rev-vdW-DF2 predicts that Ni(CH$_2$CHCH)(a) → Ni(a) + CH$_2$CHCH(a) on the NiAl(100) surface terminated by Al has a d(Ni–C) at the transition state for the bond being cleaved of 2.71 Å, an imaginary frequency of the transition state (magnitude, rigid slab) of 37 cm-1, a net Bader charge of the adsorbate at the transition state of -3.20 e and a ZPE correction to E$_a$,fwd of -0.06 eV.